DFT results

transition-state theory on HSE06-D3(BJ)//r2SCAN+rVV10 gives the reaction Hf-O-H* + Ti(OMe)4 → Hf-O-Ti(OMe)3* + MeOH (next cycle's ligand exchange; following O-H* + HfCl4 → O-HfCl3* + HCl and then O-HfCl3* + H2O → O-HfCl2(OH)* + HCl and then O-HfCl2(OH)* + H2O → O-HfCl(OH)2* + HCl and then O-HfCl(OH)2* + H2O → O-Hf(OH)3* + HCl; the grafted Hf is bonded to one O and one OH of the surface) on α-cristobalite SiO2(101) surface with a single-silanol density of 4.9 nm⁻² (in-plane supercell area 1.63 nm²) (remark: r2SCAN+rVV10 missed its lab check on barriers; the products lie above the transition state) a log10 of the rate constant of crossing the barrier in s⁻¹ (from the adsorbed state, 100 °C) of 2.4, a log10 of the rate constant of crossing the barrier in s⁻¹ (from the adsorbed state, 200 °C) of 4.5, a log10 of the rate constant of crossing the barrier in s⁻¹ (from the adsorbed state, 300 °C) of 5.9 and a log10 of the rate constant of crossing the barrier in s⁻¹ (from the adsorbed state, 400 °C) of 6.9.